SnPd5 [Cmmm], (100) facet, 8.0 Å thick layer / DFT-LDA / electronic DOS in a window of about ±0.2 eV centered on the Fermi energy: 0.852 states/eV per atom
Au4YLa [P4/mmm], (101) facet, 10.4 Å thick layer / mTASK / electronic DOS in a window of about ±0.2 eV centered on the Fermi energy: 0.382 states/eV per atom
TiNi2Cu [Pmmn], (100) surface, 6.3 Å film / GGA-PBEsol / electronic DOS in a window of about ±0.2 eV centered on the Fermi energy: 0.424 states/eV per atom
VYGe [P4/nmm], (100) facet, 3.9 Å thick layer / DFT-LDA / electronic DOS in a window of about ±0.2 eV centered on the Fermi energy: 1.275 states/eV per atom / spin polarisation of the electronic states near the Fermi level: -24.14 % / maximum spin magnetic moment on a single atom: 0.416 Bohr magnetons